{"compound": "Sn2SSe", "space_group": "R-3m", "system": "same cell size and shape as Pb2SSe", "method": "GGA-PBEsol", "mean nearest-neighbour distance [Å]": 2.981, "average distance from the Sn site to its 6 nearest neighbors [Å]": 3.001}
{"compound": "Sr3Hf2SnO9", "space_group": "P-3m1", "method": "GGA-PBEsol", "mean atomic volume [Å³/atom]": 13.6}
{"compound": "SnTiO3", "space_group": "Imma", "method": "GGA-PBE", "isotropic shear modulus μ (Hill approximation) [GPa]": 73.34, "modulus of elasticity (Hill average) [GPa]": 189.8, "Hill-averaged Poisson ratio": 0.294, "vL (polycrystal) [km/s]": 6.578, "aggregate shear-wave velocity VS [km/s]": 3.553}
{"compound": "Pb2RuNbO6", "space_group": "P4/mmm", "system": "-1% biaxial strain in the (001) plane", "method": "GGA-PBE", "mean atomic volume [Å³/atom]": 13.0}
{"compound": "CSi9", "space_group": "Imm2", "method": "GGA-PBEsol", "electronic DOS in a window of about ±0.2 eV centered on the Fermi energy [states/eV per atom]": 0.040}
{"compound": "In6P3As2Sb", "space_group": "P-4m2", "method": "r²SCAN0", "calculated min. direct gap [eV]": 1.579}
{"compound": "AgF", "system": "2D form", "method": "GGA-PBEsol", "calculated E_gap [eV]": 0.00}
{"compound": "MoSi2C3", "space_group": "Imm2", "system": "-0.75% uniaxial strain along [100]", "method": "GGA-PBE", "longest Si bond length in the first coordination shell [Å]": 1.904, "average lateral strain [%]": 0.150}